With r2SCAN+U, we obtain for rutile TiO2 a total magnetic moment per atom of 0.00 μ_B/atom. Calculations on Mg3IrO6 in R3 with r2SCAN meta-GGA yield a theoretical density of 5.74 g/cc, an E_hull (compound itself excluded from the hull) of 24 meV/atom and an atomization energy per atom of 5.00 eV per atom. With r2SCAN meta-GGA, we obtain for CaBe2As2 in P-3m1 an average volume per atom of 17.6 Å^3/atom. Calculations on Ca4As6O19 in I23 with r2SCAN meta-GGA yield an average volume per atom of 11.3 Å^3/atom. With r2SCAN meta-GGA, we obtain for In3N in P-4m2 a theoretical density of 7.06 g/cc, an E_hull (compound itself excluded from the hull) of 119 meV/atom, an atomization energy per atom of 2.93 eV per atom and a Fermi-level density of states of 0.29 per eV per atom. With r2SCAN+U, we obtain for Fe2Ti2O7 in C2/c an E_form of -2.51 eV per atom. Calculations on Li2BeO2 in Ibam with r2SCAN meta-GGA yield a rigidity modulus of 78 GPa and a Young's modulus E of 191 GPa. With r2SCAN meta-GGA, we obtain for wurtzite MgO in P63mc a theoretical band gap of 4.22 eV. Measurements on MgO (Fm-3m) find a band gap of 7.77 eV. Calculations on VCr2C2 in Cmcm with r2SCAN meta-GGA yield an E_form of -0.17 eV per atom. With PET-MAD, harmonic, on a structure that the potential relaxed and DFT didn't, we obtain for Zr3MoN6 in P21/m a lowest Γ-point optical phonon frequency from a machine-learned potential (negative if imaginary) of -69 cm⁻¹, an ω_max(Γ) (MLIP, no LO-TO splitting) of 928 cm⁻¹, a lowest cell-doubling zone-boundary phonon frequency (MLIP, imaginary modes shown as negative) of -53 cm⁻¹, an imaginary soft-mode frequency from an ML potential (most negative value, 0 if none) of -69 cm⁻¹ and an upper limit of the phonon spectrum predicted by an ML potential of 942 cm⁻¹. With r2SCAN meta-GGA, we obtain for ordered Ba0.6Ca0.4O in Cm a theoretical density of 5.20 g/cc, an E_hull (compound itself excluded from the hull) of 88 meV/atom and an atomization energy per atom of 5.30 eV per atom. With r2SCAN meta-GGA, we obtain for Ca3Y2Sb4 in R3 a total magnetic moment per atom of 0.00 μ_B/atom. Calculations on RhTiS3 in P-31m with r2SCAN+rVV10 yield an average volume per atom of 17.1 Å^3/atom. Calculations on the (1 0 0) facet of cubic spinel ZnAl2S4 with r2SCAN meta-GGA (remark: may be polar) yield a γ_surf of 0.87 J/m^2. Calculations on Hf3O5 in C2/m with r2SCAN meta-GGA yield an E_form of -3.30 eV per atom. With r2SCAN+U, we obtain for CoRuO2(BO3) in P21/c an E_form of -1.67 eV per atom.